Simulation summary

SnPtS$_2$Te$_2$ (P2/m), -1.2% uniaxial strain along [100]
functional: r2SCAN+D3(BJ)
unit cell dimension a: 6.077 Å
b-axis length: 3.860 Å
lattice parameter c: 6.580 Å
ρ$_{calc}$: 6.856 g cm⁻³
average distance from each atom to its closest neighbor: 2.533 Å
shortest Te–neighbor distance in the first coordination shell: 2.686 Å

LaRh2Ge2 (I4/mmm)
functional: MACE-MPA-0 (machine-learned potential)
formation enthalpy: -0.92 eV atom⁻¹